Q: What does DFT-r2SCAN give for CaZrAs2O8 in I-4m2 (absolute temperature 300 K)?
A: The phonon frequency at 50% of cumulative κ_lat (grain size 100 nm) is 99 cm^-1 and the phonon frequency at 90% of cumulative κ_lat (grain size 100 nm) is 221 cm^-1.

Q: What does r²SCAN+rVV10 and r²SCAN give for GeSiS3 in P21/c?
A: The dominant Raman mode frequency is 65 cm^-1, the percentage of the total Raman spectral area in the strongest line is 16, the Raman efficiency dS/dΩ of the most intense line is 1600 ×10⁻⁹ per cm per sr, the total Raman scattering efficiency S is 9600 ×10⁻⁹ per cm per sr and the mean optical dielectric constant is 5.85.

Q: What does HSE06 + SOC give for free holes in ordered Hg0.5Zn0.5Te in Pmn21?
A: The thermopower S with 1e+18 carriers/cm³ at 300 K is 378 μV/K, the thermopower S with 1e+19 carriers/cm³ at 300 K is 204 μV/K, the thermopower S with 1e+20 carriers/cm³ at 300 K is 94 μV/K and the thermopower S with 1e+21 carriers/cm³ at 300 K is 24 μV/K.

Q: What does r²SCAN + SOC give for free holes in GaCdSm in P-62m (remark: The undoped crystal's own electrons and holes change the coefficient by 10 μV/K or more up to 10²⁰ per cm³ at 300 K, up to 10²¹ at 600 K and up to 10²¹ at 900 K, and the second set's often at heavier doping and lower temperature too. Those values, of which some even have their sign reversed, hang on the overlap, and on giving electrons and holes the same relaxation time. r2SCAN can close a real gap. In the DFT code and without spin-orbit coupling, HSE06 gives these bands no gap)?
A: The (PF/τ)_max (300 K) is 3.9 ×10¹⁰ W/(m K² s), the (PF/τ)_max (600 K) is 7.5 ×10¹⁰ W/(m K² s) and the (PF/τ)_max (900 K) is 7.6 ×10¹⁰ W/(m K² s).

Task: estimate the DFT-r2SCAN result for AlInZn3O6 in R3m (absolute temperature 600 K).
Answer: median MFP of heat-carrying phonons 48 nm, v_median of heat-carrying phonons 2.9 km/s and median τph (heat carriers) 15 ps

Q: What does r²SCAN+U give for FeBiO3 in R3m?
A: The percent a-axis strain at 1% volumetric strain is 0.27 and the percent change in lattice parameter c per 1% change in volume is 0.46.

Q: What does r²SCAN+rVV10 give for PrCsS2 in R-3m (absolute temperature 300 K)?
A: The phonon frequency at which cumulative κ_lat reaches 50% of the total is 49 cm^-1 and the phonon frequency at which cumulative κ_lat reaches 90% of the total is 111 cm^-1.

Q: What does DFT-r2SCAN give for Bi3Sc4Te in Cmmm?
A: The relative increase in electrical resistivity with temperature at 300 K is 0.36 % per K, the 77 K resistivity is 3.8 μΩ-cm, the lowest 8 nm nanowire resistivity among the three axes at 300 K is 41 μΩ-cm, the current-weighted electron mean free path at 300 K is 11 nm, the Drude lifetime τD at T = 300 K is 19 fs and the electronic thermal conductivity LσT at 300 K (Wiedemann–Franz) is 29 W/(m·K).

Q: What does DFT-r2SCAN give for Mg2Na3P5O16 in P2/c?
A: The high-frequency edge of the phonon DOS is 1316 cm^-1, the highest Γ-point LO phonon wavenumber is 1316 cm^-1, the mean phonon frequency is 492 cm^-1, the Debye temperature from the mean phonon frequency is 944 K, the largest frequency gap in the phonon band structure is 123 cm^-1 and the zero-point energy (ZPE) is 91.5 meV/atom.

Q: What does DFT-r2SCAN give for Ti5Ge4 in Pnma (at 600 K)?
A: The phonon frequency at 50% of cumulative κ_lat (grain size 100 nm) is 78 cm^-1 and the phonon frequency at 90% of cumulative κ_lat (grain size 100 nm) is 171 cm^-1.

Task: estimate the r²SCAN + SOC result for SrMgBiF in P4/nmm (remark: The undoped crystal's own electrons and holes change the coefficient by 10 μV/K or more up to 10¹⁸ per cm³ at 900 K, and the second set's often at heavier doping and lower temperature too. Those values hang on the gap, and on giving electrons and holes the same relaxation time. r2SCAN usually makes a gap too narrow. HSE06 gives these bands a gap of 0.78 eV).
Answer: thermopower S (undoped, a direction, 600 K) -55 μV/K, thermopower S (undoped, a direction, 900 K) -25 μV/K, intrinsic Seebeck coefficient along the c axis at 600 K -797 μV/K and intrinsic Seebeck coefficient along the c axis at 900 K -633 μV/K

Task: estimate the DFT-r2SCAN result for Pd3Ta2S8 in Pbam (absolute temperature 300 K).
Answer: median vg (heat carriers, highest-κ direction) 2.3 km/s and median lifetime of the phonons responsible for heat conduction along the easiest heat-flow direction 28 ps